Q: What does HSE06 give for Ni$_{2}$SrF$_{6}$ in P$\bar{3}$1m, #162?
A: The magnetic moment is 0.44 μB per atom.

Q: What does r²SCAN give for the Cr$_{4}$GeC$_{2}$As(11$\bar{2}$0) surface in P$\bar{6}$m2, #187 (5.9 Å thin film)?
A: The magnetic moment is 0.79 μB per atom.

Task: estimate the r²SCAN result for VMo$_{2}$O$_{6}$ in P4$_{2}$/mnm, #136.
Answer: magnetic moment 0.24 μB per atom

Q: What does LDA give for Ga$_{2}$MnS$_{4}$ in R3m, #160?
A: The magnetic moment is 0.60 μB per atom.

Task: estimate the HSE06 result for Ti2IrO5 in C2/m.
Answer: magnetic moment 0.12 μB per atom

Task: estimate the HSE06 result for a (110) thin film of FeLiCs$_{2}$Cl$_{6}$ (ca. 14 Å thick) (remark: not the ground state).
Answer: magnetic moment 0.50 μB per atom

Task: estimate the HSE06 result for FeHf$_{4}$ in I4/m, #87.
Answer: magnetic moment 0.02 μB per atom

Q: What does r2SCAN+rVV10 give for the MnZrGe$_{2}$(100) surface in P4/nmm, #129 (11.2 Å thin film)?
A: The magnetic moment is 0.84 μB per atom.